First-principles data

compound, system, functional, transition-state O–H bond length for the bond being broken [Å], O···H distance in the TS geometry (bond making) [Å], "absolute value of the transition-state imaginary frequency, frozen slab [cm^-1]", transition-state net Bader charge of the adsorbate [e], zero-point energy correction to the forward activation energy [eV]
the reaction acac* + CH3OH* → Hacac* + CH3O* on Ir(211), "Hacac: acetylacetone (enol), acac: acetylacetonate", rev-vdW-DF2, 1.47, 1.10, 457, -0.58, -0.12